Computed values

We ran GGA-PBEsol on Ti₂CrCN₂ in P3̄m1, #164 and found that its density of states within about 0.4 eV of the Fermi level is 0.377 states/eV per atom, its spin polarisation near the Fermi level is 8.80 % and its largest spin moment on one atom is 2.251 μB. We ran WC on an In-for-Hg substitution (In_Hg) in SrHg in Pm3̄m, #221 (site fraction 1/16) and found that its density of states within about 0.4 eV of the Fermi level is 0.607 states/eV per atom. When ZrTaSi₄ in F222, #22 is calculated with LDA, the density of states within about 0.4 eV of the Fermi level is 0.243 states/eV per atom. We ran GGA-PBEsol on the (11-20) surface of 9R Li in R-3m (6.1 Å film) and found that its density of states within about 0.4 eV of the Fermi level is 0.575 states/eV per atom.